Calculated properties

| crystal | case | functional | remark | result |
|---|---|---|---|---|
| palladium interstitial in amorphous Ru<sub>70</sub>Ta<sub>30</sub> | seeded in the largest open-volume sites and relaxed, site-averaged | r²SCAN | this method missed its lab check; a learned potential made the glass; some hops end in hardly any well; single hops understate the barrier to diffusion | activation energy of the lowest-barrier elementary jump 1.83 eV |
| V atom inserted into amorphous Ni<sub>50</sub>Ta<sub>50</sub> | seeded in the largest open-volume sites and relaxed, site-averaged | PBEsol on r2SCAN geometries | the same calculation in r2SCAN missed its lab check; a learned potential made the glass; single hops understate the barrier to diffusion | activation energy of the lowest-barrier elementary jump 1.22 eV |
| rhenium interstitial in amorphous Ru<sub>70</sub>Ta<sub>30</sub> | seeded in the largest open-volume sites and relaxed, site-averaged | PBEsol on r2SCAN geometries | the same calculation in r2SCAN missed its lab check; a learned potential made the glass; single hops understate the barrier to diffusion | activation energy of the lowest-barrier elementary jump 1.66 eV |
| beryllium interstitial in amorphous Ni<sub>50</sub>Zr<sub>50</sub> | seeded in the largest open-volume sites and relaxed, site-averaged | r²SCAN | this method missed its lab check; a learned potential made the glass; other atoms move most in some hops; single hops understate the barrier to diffusion | activation energy of the lowest-barrier elementary jump 0.63 eV |
| zirconium interstitial in amorphous Zr<sub>41</sub>Si<sub>11</sub>N<sub>48</sub> | seeded in the largest open-volume sites and relaxed, site-averaged | r²SCAN | this method missed its lab check; a learned potential made the glass; other atoms move most in some hops; some hops don't start from their lowest state; the glass settled further at some sites; single hops understate the barrier to diffusion | activation energy of the lowest-barrier elementary jump 1.31 eV; transition-state solution energy for the easiest hop, relative to bulk zirconium 0.82 eV |
| an extra Na atom in amorphous Ni55W45 | relaxed from the largest voids, mean over sites | RPBE on r2SCAN geometries | the same calculation in r2SCAN missed its lab check; a learned potential made the glass; single hops understate the barrier to diffusion | activation energy of the lowest-barrier elementary jump 1.67 eV |
| an extra Ga atom in amorphous Ir45Ta55 | relaxed from the largest voids, mean over sites | r²SCAN | this method missed its lab check; a learned potential made the glass; single hops understate the barrier to diffusion | activation energy of the lowest-barrier elementary jump 1.43 eV |
| an extra Sn atom in amorphous TiB2 | relaxed from the largest voids, mean over sites | PBEsol on r2SCAN geometries | the same calculation in r2SCAN missed its lab check; a learned potential made the glass; the glass settled further at some sites; single hops understate the barrier to diffusion | activation energy of the lowest-barrier elementary jump 3.12 eV |